DFT results

interstitial H near the interface of Si3N4 on the polar faces of GaN, 4.7 Å deep in a-Si3N4 from interface 2 with the (000-1) N face of GaN, coordination 1 N (q = +1), 1 Si (q = -1) by r2SCAN meta-GGA (remark: one site in one model; shallow levels aren't counted) => stable charge state q for EF anywhere in the GaN band gap 1 e